DFT results

crystal, space group, case, theory, remark, result, measured
AuPtW, "I4mm, No. 107", -, RPA@r²SCAN, -, heat of formation 0.01 eV atom⁻¹, -
O₁₂WY₆, "R-3, No. 148", +1.2% [0001] uniaxial strain, DFT (PBEsol), -, lowest zone-centre optic mode frequency (negative when imaginary) 110.4 cm⁻¹, -
MgO₃Sn, "Cmcm, No. 63", -, DFT (PBEsol), without LO-TO splitting, highest optical phonon frequency at Γ 660 cm⁻¹, -
CdTe, "P4₂/mnm, No. 136", -, r2SCAN meta-GGA, doubtful, total (electronic + ionic) dielectric constant 9.9, "CdTe (zincblende, F-43m): static permittivity 10.2 (300 K)"
YLu2F3Br6, C2/m, -1% uniaxial strain along [001], r²SCAN+D3(BJ), without LO-TO splitting, highest optical phonon frequency at Γ 523 cm⁻¹, -
Al₂In₂N₇Sc₃, "R-3m, No. 166", -, r2SCAN meta-GGA, -, mean atomic volume 10.8 Å^3/atom, -
Pb₅S₄Se₂Sn, "P-3m1, No. 164", +2.4% biaxial strain parallel to (11-20), DFT (PBEsol), -, lowest zone-centre optic mode frequency (negative when imaginary) -48.93 cm⁻¹, -
chalcopyrite MgSiP2, I-42d, -, DSH, -, calculated VBM–CBM gap 2.20 eV, band gap 2.03 eV (chalcopyrite)
CCuLa₂Rh, "P4/mmm, No. 123", using the La₂RhAuC cell parameters, DFT (PBEsol), -, calculated VBM–CBM gap 0.00 eV, -
Mg₂ScSn, "P4/mmm, No. 123", -, vdW-DF-cx, -, calculated VBM–CBM gap 0.00 eV, -
ilmenite LiNbO₃, -, +1% biaxial strain parallel to (11-20), r2SCAN meta-GGA, -, lowest zone-centre optic mode frequency (negative when imaginary) 169.8 cm⁻¹, -
Cu, Fm-3m, +1% biaxial strain in the (110) plane, r2SCAN meta-GGA, -, ρ(300 K) 1.7 micro-ohm cm, unstrained Cu (Fm-3m): resistivity 1.72 μΩ cm (OFHC copper)